Simulation summary

According to scalar-relativistic r2SCAN, an isolated system of one neutral helium atom and one neutral yttrium atom (most stable electronic state found within the spin-unrestricted approach) has an expectation value of S² (0.07 Å apart) of 8.75, an expectation value of S² (0.1 Å apart) of 8.75, an expectation value of S² (0.125 Å apart) of 8.75, an expectation value of S² (0.15 Å apart) of 3.76, an expectation value of S² (0.2 Å apart) of 8.75 and an expectation value of S² (0.25 Å apart) of 8.75.

According to scalar-relativistic r2SCAN, an isolated system of one neutral hydrogen atom and one neutral osmium atom (most stable electronic state found within the spin-unrestricted approach) has an expectation value of S² (0.07 Å apart) of 3.75, an expectation value of S² (0.1 Å apart) of 3.75, an expectation value of S² (0.125 Å apart) of 3.75, an expectation value of S² (0.15 Å apart) of 3.76, an expectation value of S² (0.2 Å apart) of 3.76 and an expectation value of S² (0.25 Å apart) of 3.76.

According to scalar-relativistic r2SCAN, an isolated pair of neutral Ni and Tl atoms (lowest electronic state found, spin-unrestricted) has an expectation value of S² (1.4 Å apart) of 0.76, an expectation value of S² (1.5 Å apart) of 0.76, an expectation value of S² (1.6 Å apart) of 0.76, an expectation value of S² (1.8 Å apart) of 0.76, an expectation value of S² (2 Å apart) of 0.77 and an expectation value of S² (2.2 Å apart) of 0.78.

According to scalar-relativistic r2SCAN, an isolated pair of neutral S and Ta atoms (lowest electronic state found, spin-unrestricted) has an expectation value of S² (0.25 Å apart) of 0.75, an expectation value of S² (0.3 Å apart) of 0.75, an expectation value of S² (0.35 Å apart) of 0.76, an expectation value of S² (0.4 Å apart) of 0.76, an expectation value of S² (0.45 Å apart) of 0.76 and an expectation value of S² (0.5 Å apart) of 0.75.

At the scalar-relativistic r2SCAN level, an isolated system of one neutral silver atom and one neutral barium atom (most stable electronic state found within the spin-unrestricted approach) shows an expectation value of S² (0.8 Å apart) of 3.76, an expectation value of S² (0.9 Å apart) of 0.76, an expectation value of S² (1 Å apart) of 0.77, an expectation value of S² (1.1 Å apart) of 0.77, an expectation value of S² (1.2 Å apart) of 0.77 and an expectation value of S² (1.3 Å apart) of 0.77.

At the scalar-relativistic r2SCAN level, an isolated system of one neutral beryllium atom and one neutral copper atom (most stable electronic state found within the spin-unrestricted approach) shows an expectation value of S² (0.8 Å apart) of 0.76, an expectation value of S² (0.9 Å apart) of 0.76, an expectation value of S² (1 Å apart) of 0.77, an expectation value of S² (1.1 Å apart) of 0.77, an expectation value of S² (1.2 Å apart) of 0.77 and an expectation value of S² (1.3 Å apart) of 0.77.

At the scalar-relativistic r2SCAN level, an isolated system of one neutral scandium atom and one neutral bismuth atom (most stable electronic state found within the spin-unrestricted approach) shows an expectation value of S² (1.3 Å apart) of 2.01, an expectation value of S² (1.4 Å apart) of 2.01, an expectation value of S² (1.5 Å apart) of 2.01, an expectation value of S² (1.6 Å apart) of 2.01, an expectation value of S² (1.8 Å apart) of 0.61 and an expectation value of S² (2 Å apart) of 0.08.

According to scalar-relativistic r2SCAN, an isolated pair of neutral Cl and K atoms (lowest electronic state found, spin-unrestricted) has an expectation value of S² (0.15 Å apart) of 2.03, an expectation value of S² (0.2 Å apart) of 6.00, an expectation value of S² (0.25 Å apart) of 6.00, an expectation value of S² (0.3 Å apart) of 2.00, an expectation value of S² (0.35 Å apart) of 2.00 and an expectation value of S² (0.4 Å apart) of 2.00.

At the scalar-relativistic r2SCAN level, an isolated system of one neutral sulfur atom and one neutral niobium atom (most stable electronic state found within the spin-unrestricted approach) shows an expectation value of S² (1.8 Å apart) of 3.77 and an expectation value of S² (2 Å apart) of 3.80.

At the scalar-relativistic r2SCAN level, an isolated pair of neutral Si and Ir atoms (lowest electronic state found, spin-unrestricted) shows an expectation value of S² (1.2 Å apart) of 0.76, an expectation value of S² (1.3 Å apart) of 0.76, an expectation value of S² (1.4 Å apart) of 0.76, an expectation value of S² (1.5 Å apart) of 0.76, an expectation value of S² (1.6 Å apart) of 0.76 and an expectation value of S² (1.8 Å apart) of 0.76.

According to scalar-relativistic r2SCAN, an isolated system of one neutral oxygen atom and one neutral tin atom (most stable electronic state found within the spin-unrestricted approach) has an expectation value of S² (1.1 Å apart) of 0.00, an expectation value of S² (1.2 Å apart) of 0.00, an expectation value of S² (1.3 Å apart) of 0.00, an expectation value of S² (1.4 Å apart) of 0.00, an expectation value of S² (1.5 Å apart) of 0.00 and an expectation value of S² (1.6 Å apart) of 0.00.

At the scalar-relativistic r2SCAN level, an isolated system of one neutral rubidium atom and one neutral tellurium atom (most stable electronic state found within the spin-unrestricted approach) shows an expectation value of S² (0.7 Å apart) of 0.75, an expectation value of S² (0.8 Å apart) of 0.75, an expectation value of S² (0.9 Å apart) of 0.75, an expectation value of S² (1 Å apart) of 0.75, an expectation value of S² (1.1 Å apart) of 0.75 and an expectation value of S² (1.2 Å apart) of 0.75.